Computed values

hydroxylated α-Al2O3(1-102) (4.1 terminal OH/nm², 4.1 bridging OH/nm²), C atom (bonded to 2 O and C, and to O of the surface) of intact adsorbed acetic acid, surface concentration Γ = 0.82 nm⁻² by r2SCAN ΔSCF on r2SCAN+rVV10 geometries (remark: a bond of the surface opens) -> binding energy Eb of the carbon 1s level with respect to the vacuum level of the surface without adsorbates (calibrated to one measured line) 294.60 eV
adsorbed O atom on O-precovered Mo(321), precoverage 18.9 × 10¹⁴ cm⁻², 1.11 nm² surface supercell by r2SCAN+rVV10//rev-vdW-DF2 (remark: the same calculation in rev-vdW-DF2 missed its lab check on clean surfaces; the surface itself rearranges; the layer rearranges into a higher form than its reference, and a lower one may exist; an adsorbed state may be short-lived; the layer has a lower arrangement that the search missed; may include a further rebuilding of the surface) -> formation energy ΔEf with respect to gaseous H2O and H2 0.31 eV, shift in adsorption energy vs. the clean surface (positive if weaker) 2.26 eV
HfO2/SiO2 on Si0.75Ge0.25(001) strained to Si, Si atom (bonded to 2 Si at 2.33 to 2.34 Å, 1 Al at 2.37 Å and 1 Ge at 2.44 Å; bonded to the added Al; 1.7 Å into the Si0.75Ge0.25 from the Si0.75Ge0.25/SiO2 interface at the channel's upper face) at a Si dangling bond (backed by one Ge, one O and one Si) with Al in place of the Si (charge 0; 0.7 Å into the Si0.75Ge0.25 from the Si0.75Ge0.25/SiO2 interface at the channel's upper face) in a stack by HSE06 ΔSCF (remark: atoms' shifts narrowly missed their lab check; one small model of the interface; the alloy is an ordered stand-in; the frozen core made Si's shifts 12% too large in test molecules) -> Si 2p core-level shift (CLS) referenced to the same atom in the defect-free cell -0.27 eV
homogeneous gas-phase protolytic reaction between SiCl(CH3)2(OCH3) and CH3OH producing SiCl(CH3)(OCH3)2 and CH4 by CCSD(T)//ωB97X-D3(BJ) -> ΔH of reaction at 298 K -115.8 kJ/mol